Simulation summary

According to HSE06, Rb2OSeCl4 (space group Cmcm) has a calculated least direct gap of 4.15 eV and a calculated band gap with spin-orbit coupling of 3.95 eV.

At the HSE06 level, Rb3H2I (space group No. 164) shows a calculated least direct gap of 4.24 eV, a calculated band gap with spin-orbit coupling of 4.19 eV and a calculated least direct gap with spin-orbit coupling of 4.19 eV.

According to HSE06, Cs2As3 (space group No. 69) has a calculated least direct gap of 1.00 eV and a calculated band gap with spin-orbit coupling of 0.91 eV.

At the HSE06 level, PdSiS (space group No. 29) shows a calculated least direct gap of 1.27 eV and a calculated band gap with spin-orbit coupling of 0.84 eV.